First-principles data

TiNbMo₁₄ [Cmmm] by DFT-r2SCAN => theoretical energy band gap 0.00 eV
hafnium(IV) chloride (HfCl₄) [P2/c], -1% biaxial strain in the (001) plane by rev-vdW-DF2 => strain energy 0.686 meV atom⁻¹, average in-plane normal stress (+ tensile, − compressive) -0.266 GPa
Sn₆H₁₈F₂N₂Pd [C2/m] by mBEEF (remark: doubtful: it includes the strain energy of another functional's geometry) => E_form -0.04 eV atom⁻¹
La₂CrRu₃P₄ [P-4m2] by PBEsol+DMFT => largest local d moment surviving at long times in the paramagnet 2.455 μB, max. instantaneous d moment 3.008 μB